Simulation summary

* NbW5Mo in Fmm2, -1% biaxial strain in the (010) plane: PBEsol D(E) averaged from about 0.2 eV below to about 0.2 eV above E_F 0.423 states/eV per atom, strain energy 5.368 meV per atom, average in-plane stress (tensile positive) -5.492 GPa
* SrHg2Ga2 intermetallic in P4/nmm, (110) biaxial strain, ε = -2%: BEEF-vdW (remark: doubtful) D(E) averaged from about 0.2 eV below to about 0.2 eV above E_F 0.357 states/eV per atom
* InRuGa in Cmcm: SCAN D(E) averaged from about 0.2 eV below to about 0.2 eV above E_F 0.264 states/eV per atom
* VReSe3Te in Pm: rev-vdW-DF2 D(E) averaged from about 0.2 eV below to about 0.2 eV above E_F 0.431 states/eV per atom
* SnSTe in P21/m: HSE03+SOC D(E) averaged from about 0.2 eV below to about 0.2 eV above E_F 0.114 states/eV per atom
* Ni6In2SnSb (nickel indium tin antimonide) in Pmm2: PBEsol D(E) averaged from about 0.2 eV below to about 0.2 eV above E_F 0.601 states/eV per atom
* 1T-TiSe2 in P-3m1, +1.5% uniaxial strain along [11-20]: LDA D(E) averaged from about 0.2 eV below to about 0.2 eV above E_F 0.323 states/eV per atom, mean carrier speed at the Fermi energy 3.997 10⁵ m/s, strain energy 1.551 meV per atom, uniaxial normal stress (compression negative) 1.654 GPa
* CaAg6Ge2 (calcium silver germanide) in P4/mmm, with the lattice vectors of CaAg6Sn2: HSEsol+SOC D(E) averaged from about 0.2 eV below to about 0.2 eV above E_F 0.229 states/eV per atom
* Ti2AlN MAX phase, uniaxially strained by +1.6% along [0001]: BEEF-vdW D(E) averaged from about 0.2 eV below to about 0.2 eV above E_F 0.484 states/eV per atom
* CsCuAs (cesium copper arsenide) in C2/m: r2SCAN+D3(BJ) D(E) averaged from about 0.2 eV below to about 0.2 eV above E_F 0.613 states/eV per atom
* Cd3SnZnTe5 (cadmium tin zinc telluride) in R3m: r2SCAN (remark: doubtful) D(E) averaged from about 0.2 eV below to about 0.2 eV above E_F 0.125 states/eV per atom
* Pt2Zn in Fd-3m: r2SCAN+SOC D(E) averaged from about 0.2 eV below to about 0.2 eV above E_F 0.785 states/eV per atom
* KZrS2 (potassium zirconium sulfide) in R-3m: PBEsol+SOC D(E) averaged from about 0.2 eV below to about 0.2 eV above E_F 0.460 states/eV per atom, mean carrier speed at the Fermi energy 4.614 10⁵ m/s
* LaPb2 in Cmmm: vdW-DF2 D(E) averaged from about 0.2 eV below to about 0.2 eV above E_F 0.560 states/eV per atom
* Ir3RhCo6 intermetallic in P3m1: HSE06 (remark: doubtful: the cell isn't fully relaxed) D(E) averaged from about 0.2 eV below to about 0.2 eV above E_F 0.400 states/eV per atom, spin polarization P close to the Fermi level -13.35 %, maximum local spin moment 2.314 Bohr magnetons
* MnRu2PtNi4 in P4/mmm, on the lattice of MnFe2PtNi4: LDA D(E) averaged from about 0.2 eV below to about 0.2 eV above E_F 1.342 states/eV per atom, spin polarization P close to the Fermi level 10.70 %, maximum local spin moment 1.542 Bohr magnetons, magnetocrystalline anisotropy energy (positive for an easy axis) 0.065 meV per atom, MAE density (easy axis if positive) 0.945 MJ/m³, element-resolved orbital moment for the most magnetic element 0.029 Bohr magnetons
* Gd2CoAl4Sn2 intermetallic in I4/mmm: PBEsol D(E) averaged from about 0.2 eV below to about 0.2 eV above E_F 0.347 states/eV per atom, spin polarization P close to the Fermi level -30.88 %, maximum local spin moment 6.798 Bohr magnetons
* MnCo2Ni5 intermetallic in Cmmm: LDA (VWN) D(E) averaged from about 0.2 eV below to about 0.2 eV above E_F 1.302 states/eV per atom, spin polarization P close to the Fermi level -29.65 %, maximum local spin moment 2.573 Bohr magnetons
* PbSiGe2 in Pmm2, (001) biaxial strain, ε = -1.5%: rMS-RPBEl D(E) averaged from about 0.2 eV below to about 0.2 eV above E_F 0.092 states/eV per atom
* Nb2Rh3 in Immm: vdW-DF D(E) averaged from about 0.2 eV below to about 0.2 eV above E_F 0.894 states/eV per atom
* RuPt4NiSi4 in Amm2, on the lattice of RuPt4NiGe4: r2SCAN D(E) averaged from about 0.2 eV below to about 0.2 eV above E_F 0.498 states/eV per atom, Hill shear modulus 54.00 GPa, VRH Young's modulus 143.9 GPa, polycrystalline Poisson's ratio ν (Hill average) 0.333, longitudinal sound velocity v_l (polycrystalline) 4.362 km/s, transverse acoustic velocity v_T in polycrystalline form 2.184 km/s
* Pd2CuGa intermetallic in P4/mmm, (001) biaxial strain, ε = +0.8%: r2SCAN D(E) averaged from about 0.2 eV below to about 0.2 eV above E_F 0.189 states/eV per atom, mean carrier speed at the Fermi energy 6.518 10⁵ m/s, strain energy 0.867 meV per atom, average in-plane stress (tensile positive) 1.318 GPa
* PdCoO2 delafossite, strained +1.5% in shear between [1-100] and [0001]: r2SCAN-L D(E) averaged from about 0.2 eV below to about 0.2 eV above E_F 0.148 states/eV per atom
* Ca2Ni2O5 (calcium nickel oxide) in P4/mmm: LDA D(E) averaged from about 0.2 eV below to about 0.2 eV above E_F 0.632 states/eV per atom